With r2SCAN+rVV10 with HSE06 band edges, we obtain for a film of Cr(110) on ZrO2(111) (baddeleyite structure) an n-SBH of 0.95 eV. With r2SCAN+rVV10 with HSE06 band edges, we obtain for a film of Be(0001) on MgF2(100) (rutile structure) an n-SBH of 3.48 eV.